formula	system	method	remark	result
the gas-phase dissociative ionization e⁻ + BMe3(OH2) → BMe3 + H2O⁺ + 2 e⁻	-	ωB97M-V//ωB97X-D3(BJ)	not checked against measurements	thermochemical threshold at 0 K 12.53 eV
adsorbate-free Ge(100) with tilted dimers in a p(2×2) arrangement	band of the Hf-Cl stretch of Cl bonded to Ge and Hf (one mode per cell) at the reacting site after the step HfCl4 → HfCl3* + Cl*, cell area 1.3 nm²	r2SCAN+rVV10	not checked against measurements; this method's intensities are noisy on Si and Ge, and weak ones by twofold or more; the product may have lower forms	out-of-plane IR intensity per cell 0.5 km/mol